Calculated properties

compound  symmetry  case  functional  formation energy [eV/atom]  measured
rhombohedral NaMo6S8  R-3  -  r²SCAN  -0.89  -
hexagonal Fe2WN3  P-6m2  -  r²SCAN  -0.25  -
monoclinic Tl3CdF5  C2/m  -  r²SCAN+rVV10  -2.05  -
cubic Laves phase NaPt2  -  -  rev-vdW-DF2  -0.34  -
hexagonal Ba2CrOsO6  P-6m2  -  r²SCAN+U  -2.44  -
trigonal Eu6N3Br2F  P-3m1  -  r²SCAN  -1.80  -
rutile-type ZnF2  -  without spin polarization  r²SCAN+U  -2.60  ZnF2 (P42/mnm): formation enthalpy = -764.4 kJ/mol (298 K, fluorine bomb calorimetry)
tetragonal Rb2MgNiCl6  P4/mmm  -  r²SCAN+rVV10  -1.95  -
trigonal ordered Hg0.5Cd0.5S  P3m1  -  r²SCAN+rVV10  -0.49  -
tetragonal CsPdSn4  I4/mcm  -  r²SCAN  -0.26  -
IrSbP  P213  -  r²SCAN  -0.42  -
orthorhombic K2PtS2  Immm  -  r²SCAN  -1.11  -